Formula & Case & Functional & Remark & Result \\
\hline
amorphous InGaZnO_x (In/Ga/Zn molar ratio 10/1/1) & O atom (bonded to 3 In at 2.09 to 2.23 Å), sample 6, generated by quenching, no defect introduced & HSE06 on r²SCAN geometries & such values missed their lab check; a learned potential made the glass & quadrupole coupling C_Q of ¹⁷O 5.71 MHz \\
amorphous InGaZnO_x (In/Ga/Zn molar ratio 4/1/1) & O atom (bonded to 4 In at 2.01 to 2.55 Å), sample 7, generated by quenching, no defect introduced & r²SCAN & such values missed their lab check; a learned potential made the glass & quadrupole coupling C_Q of ¹⁷O 3.73 MHz; field-gradient asymmetry η 0.20 \\